binary-encounter-Bethe (BEB) theory on G0W0 levels//ωB97X-D3(BJ) predicts that gaseous WO(OH) (name: hydroxooxotungsten) (remark: not checked against measurements) has a k_ion (Maxwellian electrons, kBT = 2 eV) of 3.9e-16 m³/s, a k_ion (Maxwellian electrons, kBT = 3 eV) of 2.7e-15 m³/s, a k_ion (Maxwellian electrons, kBT = 5 eV) of 1.5e-14 m³/s and a k_ion (Maxwellian electrons, kBT = 10 eV) of 6.9e-14 m³/s.

PBEsol on HSE06 geometries predicts that Mn on Ga's site next to interstitial N in wurtzite GaN in P63mc (charge 0, spin 5/2, about C1 symmetry, nucleus: Ga with 4 N at 1.93 to 1.96 Å, 3.1 Å from the atom with the most spin) (remark: a state with opposed spins is lower; not HSE06's ground state) has a nuclear quadrupole coupling constant (NQCC) of gallium-69 of 6.23 MHz and a spin density integrated over the atom's Voronoi cell of 0.009 electrons.

r2SCAN molecular dynamics predicts that the Al primary knock-on atom (PKA) in AlF3 (aluminum trifluoride) (α-AlF3 (176 atoms, 0 K), recoil from a site with 6 F neighbours, about 3° from [10-10], 40° from the closest bond, line passing 1.1 Å from the F atom 1.4 Å along the path) has a maximum kinetic energy of any atom other than the PKA at a recoil energy of 88.7 eV of 22.0 eV.

HSE06 ΔSCF on r2SCAN+rVV10 geometries predicts that a C atom (in C7H6O; bonded to H and 2 C; one of 5 alike) of reacted benzaldehyde (turned into C8H9O (with CH3 from the slab, on Si)) on amorphous SiO2 with 2.1 OSiMe3 and 2.1 OH per nm² (coverage 0.69 per nm²) (remark: not checked against measurements; one small patch, and a learned potential made the glass; the surface is metastable, as it has a lower form; other products may be lower) has a core-level C 1s binding-energy shift (relative to C bonded to H and 2 C in gaseous benzaldehyde, a mean over 5 such atoms) of -1.47 eV.

HSE predicts that Sb on Hf's site in HfZrO4 in Pc (net spin 0 μB at charge -3 and 1 μB at charge -4, in a metastable form at charge -4) (remark: one charge is never the lowest (negative U); the same atoms are lower as another defect; the host itself traps this carrier about as well) has a (3-/4-) transition level above the valence band of 5.54 eV and a (3-/4-) transition level below the conduction band of 0.08 eV.

HSE predicts that a Sc atom occupying an Al lattice site in sapphire (aluminium oxide) (charge -1, spin 1/2, about C1 symmetry, nucleus: O with 3 Al at 1.81 to 1.95 Å and 1 Sc at 2.19 Å, 2.19 Å from the atom with the most spin, the 2nd highest in isotropic coupling's size of 3 such) has an oxygen-17 hyperfine interaction tensor eigenvalue closest to zero of -5.24 MHz, a ¹⁷O principal hyperfine coupling constant (middle by magnitude) of -5.64 MHz, a ¹⁷O A-tensor eigenvalue of largest magnitude of -10.5 MHz and a core-polarization contribution to the ¹⁷O isotropic hyperfine coupling constant of 0.56 MHz.

HSE06 on r2SCAN geometries gives a Zn atom (bonded to 4 O; 3.68 Å from the defect) at interstitial H (charge +1; as a hydroxyl; nearest metals Ga at 2.4 Å, Ga at 2.4 Å, Zn at 2.4 Å, Ga at 2.8 Å and Zn at 3.1 Å) in amorphous 1:4:1 indium-gallium-zinc oxide (remark: such values missed their lab check; a learned potential made the glass) a nuclear quadrupole coupling constant C_Q of ⁶⁷Zn of 28.6 MHz.

HSE gives a N atom occupying an O lattice site paired with an Al atom occupying a Ge lattice site in α-quartz germanium oxide (charge 0, spin 1, about C1 symmetry, nucleus: O with 2 Ge at 1.73 to 1.74 Å, 2.68 Å from the atom with the most spin) an a_iso(¹⁷O) of -8.92 MHz, an anisotropic ¹⁷O hyperfine coupling constant b (A∥ = a + 2b) of -2.33 MHz, a nuclear quadrupole coupling constant of ¹⁷O of -7.50 MHz, a ηQ of 0.56, a spin density integrated over the atom's Voronoi cell of 0.028 electrons and a s-projected spin magnetization within the atom's PAW sphere of 0.002 electrons.

r2SCAN+rVV10 gives a shorted capacitor of wurtzite AlN (0001) between Ti-ended TiN(111) electrodes (8 cation planes thick, rock-salt TiN strained to fit the film, abrupt single-domain model, with 1/3 N removed for each outermost cation at its top interface, polarized away from the top interface, at the interface that the polarization points away from) (remark: not checked against measurements) an out-of-plane separation Δz between the film's outermost cations and the electrode's terminating plane of 2.11 angstrom, a vertical buckling in the electrode's terminating layer at the interface of 0.00 angstrom, an area-normalized Bader charge of the adjacent half-electrode of 6.29 e/nm², a mean Bader charge on the outermost nitrogen atoms of the film of -2.38 e and a greatest out-of-plane protrusion of the film's N atoms past its interfacial cation layer of 0.68 angstrom.

r2SCAN+rVV10//rev-vdW-DF2 gives the reaction O2* → 2 O* on Ru(10-15) precovered with 1.2 dmbd per nm² (1.69 nm² cell, dmbd: 2,3-dimethylbutadiene) (remark: the same calculation in rev-vdW-DF2 missed its lab check on clean surfaces' barriers; an adsorbed state may be short-lived; it may split as it lands) a transition-state energy relative to the adsorbed reactant of 0.04 eV.

PBEsol ΔSCF on r2SCAN+rVV10 geometries predicts that a Si atom (bonded to 2 Cl and Si, and to 2 O of the surface) of intact adsorbed Si2Cl6 on hydroxylated monoclinic ZrO2(-111), with 4.5 bridging OH per nm² (coverage 0.75 per nm²) (remark: not checked against measurements; partly dissociated, with a bond stretched by over 18%; a bond of the surface opens) has a Si 2p3/2 BE shift (reference: Si attached to Si and 3 Cl in Si2Cl6 vapor) of -2.25 eV.

HISS gives P_Si at the N_2O≡Si• dangling-bond site near the Si2N2O/Si(001) interface (3.5 angstroms inside the Si2N2O (amorphous) from interface 1) (remark: one site in one model; not checked against measurements) a passivation reaction energy (negative if exothermic) exchanging atoms with black P and Si (Fermi level at mid-gap of Si) of 0.15 eV.

r2SCAN+rVV10 on rev-vdW-DF2 geometries predicts that an ordered monolayer of the thiol C6H6S (R-SH → RS* + ½ H2, R = phenyl) on adsorbate-free Cu(110) surface (3.72 molecules/nm², 1 per cell) (remark: not checked against measurements; without the metal adatoms that real thiolates bind; a thicker slab binds a little more weakly) has a ΔE_rxn per molecule (vs uncoated surface + gas, negative if favourable) of -2.16 eV.

GGA-PBEsol gives AlN with 6.25% cation-site Hf doping compensated by 2.08% cation-site vacancies in the layered-hexagonal (h-BN-type) phase, layers held planar (in-plane cell vectors of the wurtzite phase's (0001) plane scaled by -2% biaxial strain, one special quasi-random Al44Hf3N48 cell) (remark: not checked against measurements) a film energy relative to the wurtzite-type film of 461.2 meV per formula unit.

harmonic transition-state theory on rev-vdW-DF2 predicts that the reaction HCl* → Cl* + H* on Al-terminated RuAl(100) precovered with 5.6 Cl per nm² (1.07 nm² cell) (remark: this method missed its lab check on clean surfaces' barriers; an adsorbed state may be short-lived; the search may have missed a lower arrangement of the layer) has a log10 kf(200 °C) in s⁻¹ of 9.3, a log10 kf(300 °C) in s⁻¹ of 10.0 and a log10 kf(400 °C) in s⁻¹ of 10.5.

LAK on r2SCAN+rVV10 geometries predicts that 2H-MoS2:Br (P63/mmc, [Br] = 7.7×10²⁰ cm⁻³, 2.08% of S sites) (bulk, neutral dopants in a periodic supercell, pristine r2SCAN+rVV10 lattice constants, 3m site symmetry, SOC neglected) (remark: not checked against measurements; another form is close in energy, and other methods may prefer it) has a dopant-induced energy shift of the lowest level arising from conduction-band-edge splitting in the majority-spin channel of -0.328 eV, a spectral weight of the lowest-energy component of the split conduction band edge Ec for majority-spin electrons of 18 %, a doping-induced shift of the second-lowest majority-spin CBM sublevel of -0.060 eV, a spectral weight of the second-lowest level into which the conduction band edge splits, majority spin of 45 %, a doping shift of the third-lowest level of the split conduction-band edge in the majority-spin channel of 0.024 eV and a share of spectral weight in the third-lowest sublevel of the split CBM, majority spin of 31 %.

r2SCAN+rVV10 predicts that one H2O molecule in LaAlO3 (amorphous) (static, min.-energy site, 1 cell, d(center–nearest atom) = 2.27 Å in pristine glass, min. contact d(H···O) = 1.53 Å) (remark: a learned potential made the glass; for the intact gas, which may also react with the glass) has a harmonic vibrational frequency of the guest's highest mode with the glass atoms frozen of 2970 cm^-1, a harmonic vibrational frequency of the guest's 2nd highest mode with the glass atoms frozen of 2740 cm^-1, a 3rd highest harmonic frequency of the guest (host atoms fixed) of 1630 cm^-1, a 4th highest harmonic eigenfrequency of the guest with the glass immobilised of 1030 cm^-1, a 5th highest harmonic eigenfrequency of the guest with the glass immobilised of 980 cm^-1 and a 6th highest harmonic eigenfrequency of the guest with the glass immobilised of 820 cm^-1.

LAK on r2SCAN geometries gives a Ga atom (bonded to 4 O; 3.15 Å from the defect) at an O vacancy (charge +2; the missing O was bonded to 3 Ga; nearest metals Ga at 1.9 Å, Ga at 1.9 Å, Ga at 2.0 Å, Ga at 3.1 Å and Ga at 3.2 Å) in a-Ga2O3 (remark: such values missed their lab check; a learned potential made the glass) a C_Q (e²qQ/h) of ⁷¹Ga of 13.9 MHz.

HSE predicts that an O atom (bonded to 1 Si at 1.63 Å and 2 In at 2.10 to 2.47 Å; 2.9 Å from the defect's centre; 1.5 Å into the amorphous InGaZnO4 from the interface) at an O vacancy with added N (charge 0; spin moment 1 μB; 1.3 Å into the amorphous InGaZnO4 from the interface) in a stack of amorphous SiO2 film on amorphous InGaZnO4 (remark: one small model of the interface) has a q_O (IAO, ground state) of -0.92 e.

PBE0-D3(BJ)//ωB97X-D3(BJ) predicts that the pre-reaction complex of the gas-phase protonolysis Ta(N(CH3)2)5 + HCOOH → Ta(N(CH3)2)4(HCOO) + HN(CH3)2 (S = 0) (remark: not checked against measurements) has an enthalpy relative to the separated reactants at 298 K of -38.6 kJ mol⁻¹.

rev-vdW-DF2//r2SCAN+rVV10 predicts that a neutral P atom on C's site in unterminated diamond(001) surface in its 2×1 reconstruction (surface supercell of 1.01 nm²) (remark: r2SCAN+rVV10 missed its lab check; a carrier lies partly on the slab's underside; includes a rearrangement of the surface; its electronic state is in doubt; the reference's carrier lies at the surface, so it depends on that one's depth) has an E_seg, 9th → 1st (outermost) layer (negative if favorable) of -5.72 eV and a segregation energy to the 3rd atomic layer from the 9th, under a dimer row (negative = energetically favored) of -1.47 eV.

RPBE on rescaled r2SCAN geometries predicts that a freestanding 0.45-nm-diameter nanowire oriented along the [2-1-10] direction of hexagonal Re (rhenium) in P63/mmc, hexagonal (3 atoms per period) (remark: this method missed its lab check on elements' work functions) has a WF of 4.41 eV.

HSE06 on r2SCAN geometries predicts that a hydroxyl's H at interstitial H (charge +1) in amorphous In-Zn mixed oxide with a molar In-to-Zn ratio of 1:3 (remark: such values missed their lab check, which had only other elements; a learned potential made the glass; some sites include a lasting rearrangement of the glass) has an avg. absolute ²H QCC (C_Q, 31 sites) of 0.217 MHz, a ²H nuclear quadrupole coupling constant C_Q (absolute value, minimum over 31 sites) of 0.076 MHz, a ²H C_Q magnitude (max. of 31 sites) of 0.298 MHz, a variability (1 SD) in the magnitude of the ²H QCC (C_Q) across 31 sites of 0.057 MHz, a ²H quadrupole coupling e²qQ/h (C_Q), average magnitude over the 6 sites with the H-bearing O bonded to 2 In and 1 Zn of 0.192 MHz and a ²H quadrupole coupling e²qQ/h (C_Q), average magnitude over the 4 sites with the H-bearing O bonded to 1 In and 1 Zn of 0.196 MHz.

binary-encounter-Bethe (BEB) theory on G0W0 levels//ωB97X-D3(BJ) predicts that gaseous NiS (name: nickel monosulfide) (remark: not checked against measurements) has an electron-impact TICS at 70 eV of 7.94 Å², an electron-impact TICS at 100 eV of 7.95 Å², an electron-impact TICS at 200 eV of 6.87 Å², an electron-impact TICS at 500 eV of 4.50 Å² and an electron-impact TICS at 1000 eV of 2.88 Å².

harmonic transition-state theory on RPBE//rev-vdW-DF2 predicts that the elementary step Al(N(CH3)2)(C5H5)* -> Al(N(CH3)2)* + C5H5* over Al-terminated Ni2Al3(10-11) has a log10 kf(200 °C) in s⁻¹ of 7.6, a log10 kf(300 °C) in s⁻¹ of 8.6, a log10 kf(400 °C) in s⁻¹ of 9.4 and a 300 °C reverse rate constant per site at unit coverages, log10(k/s⁻¹) of 6.1.

HSE06-D3(BJ)//r2SCAN+rVV10 gives the etch step (*Ge)(*GeH)GeBr2 → the surface without it + GeBr2(g) (GeBr2 leaving; once the site has reacted with 1 HBr) on Ge(110), with one H on each top Ge atom (1.36 nm² cell) (remark: r2SCAN+rVV10 missed its lab check on desorption) a ΔEr (final state: separated products) of 1.06 eV and a desorption energy E_des of the volatile product of 0.85 eV.

LAK ΔSCF on r2SCAN geometries gives an In atom (neighbours O at 2.06, 2.10, 2.14, 2.17 and 2.50 Å; nearest metal In at 3.15 Å; 2.62 Å from the defect) at interstitial H (charge +1; as a hydroxyl; nearest metals Zn at 2.4 Å, In at 2.6 Å, In at 2.7 Å, In at 3.0 Å and In at 3.1 Å) in amorphous In-Zn mixed oxide with a molar In-to-Zn ratio of 5:1 (remark: not checked against measurements; a learned potential made the glass; without the cell's charged background, about 0.2 eV higher per unit of positive charge) an In 3d chemical shift in binding energy, referenced to the average of all In sites in the defect-free film of 0.19 eV.

ωB97M-V without VV10//ωB97X-D3(BJ) predicts that gaseous Ti(tBu)(OMe)3 (name: (tert-butyl)trimethoxotitanium) (remark: not checked against measurements) has a static electronic polarizability (αxx + αyy + αzz)/3 of 21.6 Å3.

B3LYP-D4/C-PCM gives the second transition state in the aqueous cleavage of the B-O bond of B(OH)F-OSi(OH)3 (a cluster model of borosilicate glass) by H3PO4 with H3O⁺ (3 further explicit waters, etchant at 1 mol/L, its parts already together, associative path; at this point: B-O breaks and H transfer) a B–O(leaving group) distance of 2.204 angstrom and a magnitude of the imaginary wavenumber of 58 cm^-1.

rev-vdW-DF2 predicts that adsorbed CH3CH2I on Ir(111) with preadsorbed Cl at 7.8 atoms/nm² (A = 1.03 nm²) (remark: the search may have missed a lower arrangement of the layer) has a nearest-neighbour I_ads–Ir_surf distance of 2.69 angstrom, a r_max(C–H), adsorbate-internal bonds of 1.10 angstrom, an intramolecular C–C bond length of the adsorbed species of 1.51 angstrom and an intra-adsorbate C–I bond length of 2.20 angstrom.

harmonic transition-state theory on optB88-vdW//rev-vdW-DF2 predicts that the reaction HfH(Cp)* → Hf(Cp)* + H* on Hf/N-terminated HfN(100) (remark: the same calculation in rev-vdW-DF2 missed its lab check on barriers) has a log10 kf(200 °C) in s⁻¹ of 0.9, a log10 kf(300 °C) in s⁻¹ of 3.2, a log10 kf(400 °C) in s⁻¹ of 4.7 and a 300 °C reverse rate constant per site at unit coverages, log10(k/s⁻¹) of 9.5.

r²SCAN predicts that an O atom (bonded to 1 In and 3 Ga; to 1 In and 2 Ga without the defect; 2.40 Å from the defect) at an O vacancy with one H 2.7 Å away (charge -1; as H on metal; the missing O was bonded to 1 In and 2 Ga; the metals nearest to the vacant site are Ga at 0.8 Å, In at 2.3 Å, Ga at 2.8 Å, Ga at 3.2 Å and Ga at 3.5 Å) in amorphous In-Ga oxide (In:Ga = 1:2) (remark: such values missed their lab check; a learned potential made the glass; metals trap two of the electrons, and in HSE06 such forms are almost never as stable as charge +1) has a C_Q (e²qQ/h) of ¹⁷O of 4.39 MHz and an asymmetry parameter η of the electric field gradient tensor of 0.37.